First-principles data

W5N6 (P63/mcm), (10-12) surface
functional: r2SCAN
electron work function: 4.00 eV

CaPb3 (Pm-3m), (111) surface
functional: r2SCAN
electron work function: 3.57 eV

LaY5Cu4 (P4/m), (130)-oriented surface
functional: r2SCAN
electron work function: 3.12 eV

Nd2IrAg (P2_1/m), (20-1)-oriented surface
functional: PBEsol
electron work function: 3.03 eV

Y3AsSe2 (C2/m), (10-1)-oriented surface
functional: r2SCAN
electron work function: 2.60 eV

Sc2CuGa8 (P4/mmm), (112)-oriented surface
functional: r2SCAN
electron work function: 4.24 eV

Fe3Co4Ge2 (P-3m1), (10-10)-oriented surface
functional: r2SCAN
electron work function: 4.48 eV

Ag4Zn3 (I4/mmm), (001)-oriented surface
functional: r2SCAN
electron work function: 4.23 eV

Cr6O11 (P-1), (010)-oriented surface
functional: r2SCAN
electron work function: 5.38 eV

Ti2Mn4Al3 (P-3m1), (02-23)-oriented surface
functional: r2SCAN
electron work function: 3.69 eV

ScZr5N4 (C2/m), (100) surface
functional: r2SCAN
electron work function: 3.30 eV

Sc4GeTe3 (Cmmm), (201)-oriented surface
functional: r2SCAN
electron work function: 3.53 eV

V2BC (Cmcm), (101)-oriented surface
functional: r2SCAN
electron work function: 4.45 eV

LaMg4Ni (Pmma), (101)-oriented surface, ISPIN = 1
functional: r2SCAN
electron work function: 3.19 eV

Sc5O2 (C2/c), (510)-oriented surface
functional: r2SCAN
electron work function: 3.37 eV

HoZnIn5 (P4/mmm), (112) surface
functional: r2SCAN+rVV10
electron work function: 4.07 eV

Hf6N5 (C2/m), (11-1)-oriented surface
functional: PBEsol
electron work function: 3.67 eV

Hf2NbSi2 (P4/mbm), (211)-oriented surface
functional: r2SCAN
electron work function: 4.03 eV

LaYO2 (R-3m), (02-21) surface
functional: r2SCAN
electron work function: 2.50 eV

Nd5AsS5 (C2/m), (101) surface
functional: r2SCAN
electron work function: 2.95 eV

Sc6Co2H (P2_1/c), (102)-oriented surface, ISPIN = 1
functional: r2SCAN
electron work function: 3.63 eV

Sc2Ni2In (P4/mbm), (111)-oriented surface, ISPIN = 1
functional: r2SCAN+rVV10
electron work function: 3.77 eV

Ti3Mn (Fm-3m), (110)-oriented surface
functional: r2SCAN
electron work function: 4.32 eV

LaMg6Sn2 (P4/mmm), (102)-oriented surface
functional: r2SCAN
electron work function: 3.61 eV

Zr2NiCu (P21/m), (012) surface, no spin
functional: r2SCAN
electron work function: 3.78 eV

La2Sn3Bi3 (Pmmm), (110) surface
functional: r2SCAN+rVV10
electron work function: 3.55 eV

Sr2F5 (Ibam), (110)-oriented surface
functional: r2SCAN
electron work function: 7.03 eV

Ti6CrCo5 (Cmmm), (010)-oriented surface
functional: r2SCAN
electron work function: 4.30 eV

La3ZrO (Pm-3m), (111)-oriented surface
functional: PBEsol
electron work function: 3.35 eV

NiAl2 (I4/mmm), (314)-oriented surface, ISPIN = 1
functional: r2SCAN
electron work function: 4.36 eV

Y6In2N (Fm-3m), (311)-oriented surface
functional: r2SCAN
electron work function: 3.24 eV

Y2Cu2Se (R-3m), (0001)-oriented surface
functional: r2SCAN+D4
electron work function: 4.29 eV